First-principles data

Crystal; Symmetry; Case; experiment; Theory; Calculated band gap [eV]
ordered Mg0.5Zn0.5O; #166; (0001)-plane biaxial strain: -1.5%; Mg0.5Zn0.5O (alloy): band gap = 4.5 eV (film, metastable solid solution); GW (G0W0@PBE); 5.0